## La3FeAl2O9 in P4/mmm, -2% biaxial strain in the (001) plane
GGA-PBEsol results
calculated band-gap energy: 0.00 eV